At the dielectric-dependent range-separated hybrid r²SCAN level, a single Mo-for-W substitution in a freestanding 2H-WS2 monolayer strained in plane to εxx = εyy = +4% shows a most stable charge with Fermi level in mid gap of 0.00 e and an only stable charge of 0.00 e.